According to PBEsol, IrPd2Zn5 in I4/mmm, #139 (remark: without LO-TO splitting) has a highest phonon wavenumber at q = 0 (without LO–TO splitting) of 232 1/cm.
According to r²SCAN, a sheet of V2O5 in C2/m (2 layers) has an ionization potential (IP) of 9.14 eV.
According to r²SCAN, neutral antisite Fe on the Nb sublattice in Nb2V3Fe in P6_3/mmc, #194 (calculated in a cell of 36 atoms) has a near-Fermi-level density of states (DOS, window half-width ≈ 0.4 eV) of 0.819 states/eV per atom, an electron spin polarization in an energy window around E_F of 23.06 %, a net magnetic moment of the simulation cell (spin only) of 8.367 μB and a highest spin magnetic moment among all atomic sites of 3.256 μB.
At the PBEsol level, KRbPt2F12 in R-3m shows a volume of 15.8 Å³/atom.
At the HSE06 level, ScPtSn(11-20) in P6_3mc, #186 (slab thickness = 9.0 Å) shows a theoretical energy gap of 0.00 eV.
According to PBEsol, CsKAs3 in Fmmm, #69 has a volume of 35.0 Å³/atom.
At the PBEsol level, the neutral Ge vacancy (site 1 of 4) in SnGe in R3m, #160 (calculated in a cell of 32 atoms) shows a near-Fermi-level density of states (DOS, window half-width ≈ 0.4 eV) of 0.246 states/eV per atom.
At the rSCAN level, a neutral native Se interstitial in Pd2AsSe in P2_1/c, #14 (32-atom cell, chemical potentials of the pure elements) (remark: doubtful: it includes the strain energy of another functional's geometry) shows a formation enthalpy of 2.17 eV.
At the PBEsol level, Lu-site Ba in scheelite-type lutetium orthovanadate (on 1 of 4 sublattice sites) shows a substitution energy E_sub of 4.58 eV.
At the TPSS level, Sb-site Sn (site 3 of 3) in Ga6PAs2Sb3 in P1, #1 (on 1 of 6 sublattice sites) shows a theoretical ε(lowest unoccupied) − ε(highest occupied) of 0.000 eV.
According to PET-OMat-S (machine-learned potential), IrRh2Pt in R-3m, #166 has a lowest zone-centre optic mode frequency (negative when imaginary) of 62.87 1/cm.
According to LDA, platinum pernitride in Pa-3, #205 has a theoretical largest gap near E_F of 1.513 eV and a theoretical ε(lowest unoccupied) − ε(highest occupied) of 1.513 eV.
According to r²SCAN, the neutral P vacancy in NaInP in C2/m, #12 (calculated in a cell of 36 atoms) has a mean outward relaxation of the nearest neighbours around the defect of -0.014 Å and a largest host-atom relaxation distance of 0.257 Å.
At the HSE06 level, the neutral C interstitial in ZrBi in P2_13, #198 (calculated in a cell of 32 atoms) shows a near-Fermi-level density of states (DOS, window half-width ≈ 0.4 eV) of 0.362 states/eV per atom.
At the r²SCAN level, iridium monoboride(100) in Cmcm, #63 (slab thickness = 8.1 Å) shows a γ_surf of 2.56 J m-2.
At the r²SCAN+SOC level, Ag3BiTe4 in C2/m, #12 shows a near-Fermi-level density of states (DOS, window half-width ≈ 0.4 eV) of 0.413 states/eV per atom.
According to HSE06, the (001) surface of AgZn4 in C2/m (11.6 Å film) has a work function φ of 4.06 eV.
At the r²SCAN level, a neutral H vacancy (site 1 of 2) in BaH4O2Br2 in C2/c (36-atom cell, from the pure elements) shows a formation enthalpy of 2.71 eV.
At the AM05 level, W6Mo in Fmmm, #69 (remark: doubtful: it includes the strain energy of another functional's geometry) shows a ΔE_f of 0.01 eV/atom.
According to PBEsol, YCoBN in P4/nmm, #129 has a near-Fermi-level density of states (DOS, window half-width ≈ 0.4 eV) of 0.350 states/eV per atom.
At the HSE06 level, MgZnSe2 in Pmn2_1, #31 shows a m_e* of 0.17 m_0.
According to HSE06, cadmium telluride(110) in Pnma, #62 (slab thickness = 7.9 Å) has an E_vac − E_CBM of 3.51 eV. Measurements on CdTe (cubic, F-43m) find an electron affinity of 4.28 eV.
At the WC level, Cd5Hg7S12 in Pm, #6 (remark: doubtful: it includes the strain energy of another functional's geometry) shows a ΔE_f of -0.45 eV/atom.
According to HSE06, a neutral native Te interstitial in Y6Sb2As3Te in P-1, #2 (36-atom cell, chemical potentials of the pure elements) (remark: doubtful: it includes the strain energy of another functional's geometry) has a formation enthalpy of 2.93 eV.
At the r²SCAN level, Co5PdNi6(010) in Cmmm, #65 (slab thickness = 5.2 Å) shows a near-Fermi-level density of states (DOS, window half-width ≈ 0.2 eV) of 0.963 states/eV per atom, an electron spin polarization in an energy window around E_F of -70.64 % and a highest spin magnetic moment among all atomic sites of 2.172 μB.
At the SevenNet-0 (machine-learned potential) level, Fe3Pt(0001) in P6_3/mmc, #194 (slab thickness = 10.6 Å) shows a γ_surf of 1.42 J m-2.
At the r²SCAN+SOC level, HfZr4C4(101) in I4/m, #87 (slab thickness = 11.8 Å) shows a work function φ of 2.87 eV.
According to HSE06, TaVFe in Imma, #74 has a volume of 13.5 Å³/atom.
At the r²SCAN+rVV10 level, Ta-site Pt in A15 Ta3Au in Pm-3n, #223 (on 1 of 24 sublattice sites) shows a near-Fermi-level density of states (DOS, window half-width ≈ 0.4 eV) of 0.924 states/eV per atom.
According to PBEsol, In4GaP2As3 in C2, #5 has an elastic Debye temperature θ_D of 275.5 K.
At the LDA level, Zr substituting for Ti in Ti2NbSi2 in P4/mbm (1 in 12) shows a near-Fermi-level density of states (DOS, window half-width ≈ 0.4 eV) of 0.530 states/eV per atom.
According to PBEsol, Rh6NiAl5 in Cmmm, #65 has a net spin moment of 0.07 μ_B/atom.